| Compound | Symmetry | Functional | Remark | Formation energy from the elements [eV per atom] |
|---|---|---|---|---|
| ordered ZrSnS$_{3.5}$Se$_{0.5}$ | P3m1 | LDA | doubtful: it includes the strain energy of another functional's geometry | -1.1 |
| SnZr$_{3}$Sr$_{4}$O$_{12}$ | P4/m | LDA | doubtful: it includes the strain energy of another functional's geometry | -3.4 |
| Li$_{3}$BS$_{3}$ | Pnma | GGA-PBEsol | - | -1.0 |
| ordered VTa$_{0.5}$Nb$_{0.5}$S$_{4}$ | Immm | GGA-PBE | doubtful: it includes the strain energy of another functional's geometry | -0.8 |